crystal, space group, case, theory, remark, result
alpha-quartz SiO2, P3221, "F on O's site next to a vacancy of Si, charge -2, spin 1/2, about C1 symmetry, nucleus: O with 2 Si at 1.61 to 1.81 Å, part of the defect, 3.88 Å from the atom with the most spin", PBEsol on HSE06 geometries, "HSE06, which gave the structure, may spread the hole too far", isotropic ¹⁷O hyperfine coupling a 0.03 MHz; axial ¹⁷O hyperfine coupling b (A∥ = a + 2b) -0.14 MHz; quadrupole coupling eQVzz/h of ¹⁷O -3.98 MHz; net spin on the atom (in its Voronoi cell) 0.000 electrons
zircon-type HfSiO4, -, "v_O-v_Hf pair, charge -3, spin 1/2, about Cs symmetry, nucleus: O with 1 Si at 1.58 Å and 1 Hf at 1.97 Å, 3.5 Å from the atom with the most spin, mean of 2 alike", DD-PBE0 on HSE06 geometries, -, isotropic ¹⁷O hyperfine coupling a -3.49 MHz; axial ¹⁷O hyperfine coupling b (A∥ = a + 2b) -1.31 MHz; quadrupole coupling eQVzz/h of ¹⁷O -3.75 MHz; net spin on the atom (in its Voronoi cell) 0.014 electrons
anatase TiO2, "I41/amd, tetragonal", "Mg_Ti defect, charge -1, spin 1/2, about C2v symmetry, nucleus: O with 2 Ti at 2.07 Å and 1 Mg at 2.18 Å, with the most spin", r²SCAN on HSE06 geometries, this charge is never the stable one; in a test radical the isotropic part was over 25% off the all-electron value, isotropic ¹⁷O hyperfine coupling a -98.4 MHz; axial ¹⁷O hyperfine coupling b (A∥ = a + 2b) -124 MHz
Ga1 In1 O4 Zn1, "P2/m, monoclinic", "v_In-N_O pair, Ga and Zn ordered in rows, charge 0, spin 1, on the In site with 6 O at a mean 2.19 Å and the O site with 1 Ga and 3 In at a mean 2.15 Å, about C1 symmetry, nucleus: O with 2 Ga at 1.87 to 2.19 Å and 2 Zn at 1.95 to 1.97 Å, 3.06 Å from the atom with the most spin", r²SCAN on HSE06 geometries, in a test radical the isotropic part was over 25% off the all-electron value, isotropic ¹⁷O hyperfine coupling a -6.67 MHz; axial ¹⁷O hyperfine coupling b (A∥ = a + 2b) -2.04 MHz
zircon (ZrSiO4), -, "v_Zr defect, charge -3, spin 1/2, about Cs symmetry, nucleus: O with 1 Si at 1.69 Å and 1 Zr at 2.37 Å, with the most spin", PBEsol on HSE06 geometries, this charge is never the stable one; the state is in doubt, isotropic ¹⁷O hyperfine coupling a -16.0 MHz; axial ¹⁷O hyperfine coupling b (A∥ = a + 2b) -88.1 MHz; quadrupole coupling eQVzz/h of ¹⁷O -9.00 MHz; net spin on the atom (in its Voronoi cell) 0.607 electrons
hexagonal BN, -, "O_N defect, at the measured lattice, charge 0, spin 1/2, about Cs symmetry, nucleus: O with 3 B at 1.44 to 1.61 Å, part of the defect, 1.61 Å from the atom with the most spin", DD-PBE0 on HSE06 geometries, -, isotropic ¹⁷O hyperfine coupling a -78.3 MHz; axial ¹⁷O hyperfine coupling b (A∥ = a + 2b) -5.73 MHz; quadrupole coupling eQVzz/h of ¹⁷O 5.03 MHz; net spin on the atom (in its Voronoi cell) 0.057 electrons
baddeleyite (ZrO2), -, "Cu_Zr defect, charge -2, spin 1/2, about C1 symmetry, nucleus: O with 1 Cu at 1.96 Å and 3 Zr at 2.13 to 2.25 Å, 1.96 Å from the atom with the most spin", DD-PBE0 on HSE06 geometries, -, isotropic ¹⁷O hyperfine coupling a -33.7 MHz; axial ¹⁷O hyperfine coupling b (A∥ = a + 2b) -9.07 MHz; quadrupole coupling eQVzz/h of ¹⁷O -1.52 MHz; net spin on the atom (in its Voronoi cell) 0.049 electrons
monoclinic HfO2, -, "W_i defect, charge +1, spin 1/2, about C1 symmetry, nucleus: O with 3 Hf at 2.03 to 2.12 Å, 2.93 Å from the atom with the most spin", DD-PBE0 on HSE06 geometries, -, isotropic ¹⁷O hyperfine coupling a -21.0 MHz; axial ¹⁷O hyperfine coupling b (A∥ = a + 2b) -4.07 MHz; quadrupole coupling eQVzz/h of ¹⁷O 0.91 MHz; net spin on the atom (in its Voronoi cell) 0.038 electrons
sinoite (Si2N2O), -, "v_O-N_O pair, charge 0, spin 1/2, about Cs symmetry, nucleus: O with 2 Si at 1.63 Å, 5.17 Å from the atom with the most spin, mean of 2 alike", DD-PBE0 on HSE06 geometries, -, isotropic ¹⁷O hyperfine coupling a -2.19 MHz; axial ¹⁷O hyperfine coupling b (A∥ = a + 2b) -0.36 MHz; quadrupole coupling eQVzz/h of ¹⁷O -5.52 MHz; net spin on the atom (in its Voronoi cell) 0.002 electrons
A-type La2O3, -, "O_i defect, charge +1, spin 1/2, about Ci symmetry, nucleus: O with 1 O at 1.32 Å and 3 La at 2.55 to 2.60 Å, part of the defect and with the most spin, mean of 2 alike", DD-PBE0 on HSE06 geometries, this charge is never the stable one, isotropic ¹⁷O hyperfine coupling a -35.3 MHz; axial ¹⁷O hyperfine coupling b (A∥ = a + 2b) -76.7 MHz; net spin on the atom (in its Voronoi cell) 0.426 electrons
alpha-Al2O3, "R-3c, rhombohedral", "O_i-C_Al pair, charge 0, spin 1/2, about C1 symmetry, nucleus: O with 3 Al at 1.82 to 1.88 Å and 1 O at 1.84 Å, with the most spin", PBEsol on HSE06 geometries, this charge is never the stable one, isotropic ¹⁷O hyperfine coupling a -68.0 MHz; axial ¹⁷O hyperfine coupling b (A∥ = a + 2b) -84.8 MHz; quadrupole coupling eQVzz/h of ¹⁷O -5.99 MHz; net spin on the atom (in its Voronoi cell) 0.497 electrons
wurtzite ZnO, "P63mc, hexagonal", "v_Zn-v_O pair, charge +1, spin 1/2, about C1 symmetry, nucleus: O with 4 Zn at 1.95 to 1.98 Å, 3.02 Å from the atom with the most spin", PBEsol on HSE06 geometries, -, isotropic ¹⁷O hyperfine coupling a -1.35 MHz; axial ¹⁷O hyperfine coupling b (A∥ = a + 2b) -7.00 MHz; quadrupole coupling eQVzz/h of ¹⁷O -0.52 MHz; net spin on the atom (in its Voronoi cell) 0.041 electrons
Hf1 O4 Zr1, "Pc, monoclinic", "F_O defect, polar orthorhombic phase, Hf and Zr in alternate (001) planes, charge 0, spin 1/2, on the O site with 1 Hf and 2 Zr at a mean 2.11 Å, about C1 symmetry, nucleus: O with 2 Zr at 2.01 to 2.21 Å and 1 Hf at 2.09 Å, 2.21 Å from the atom with the most spin", DD-PBE0 on HSE06 geometries, -, isotropic ¹⁷O hyperfine coupling a -3.81 MHz; axial ¹⁷O hyperfine coupling b (A∥ = a + 2b) -3.69 MHz; quadrupole coupling eQVzz/h of ¹⁷O 1.61 MHz; net spin on the atom (in its Voronoi cell) 0.055 electrons
alpha-GaN, -, "v_Ga-O_N pair, charge 0, spin 1, about Cs symmetry, nucleus: O with 3 Ga at 1.90 to 1.91 Å, part of the defect, 3.61 Å from the atom with the most spin", DD-PBE0 on HSE06 geometries, the ground state is unsure, isotropic ¹⁷O hyperfine coupling a 0.71 MHz; axial ¹⁷O hyperfine coupling b (A∥ = a + 2b) -0.26 MHz; quadrupole coupling eQVzz/h of ¹⁷O 5.76 MHz; net spin on the atom (in its Voronoi cell) 0.002 electrons
bixbyite In2O3, "Ia-3, cubic", "Fe_In defect, charge +1, spin 2, on the In site with 6 O at a mean 2.19 Å, about C2 symmetry, nucleus: O with 3 In at 2.14 to 2.22 Å and 1 Fe at 2.15 Å, 2.15 Å from the atom with the most spin, mean of 2 alike", r²SCAN on HSE06 geometries, in a test radical the isotropic part was over 25% off the all-electron value, isotropic ¹⁷O hyperfine coupling a -17.4 MHz; axial ¹⁷O hyperfine coupling b (A∥ = a + 2b) -5.16 MHz
rock-salt MgO, -, "C_O defect, charge -1, spin 1/2, about D3d symmetry, nucleus: O with 6 Mg at 2.04 to 2.14 Å, 3.07 Å from the atom with the most spin, mean of 6 alike", r²SCAN on HSE06 geometries, in a test radical the isotropic part was over 25% off the all-electron value, isotropic ¹⁷O hyperfine coupling a 3.33 MHz; axial ¹⁷O hyperfine coupling b (A∥ = a + 2b) 0.05 MHz